Calculated properties

r2SCAN gives Sc4NiRh [C2/c] a mean Bader effective charge QB of Sc of 1.32 e, a mean Bader effective charge QB of Ni of -2.29 e and a mean Bader effective charge QB of Rh of -2.99 e.
r2SCAN gives the Sc-Ti-Rh compound ScTi3Rh12 [P4/mmm] a mean Bader effective charge QB of Sc of 1.60 e, a mean Bader effective charge QB of Ti of 1.56 e and a mean Bader effective charge QB of Rh of -0.52 e.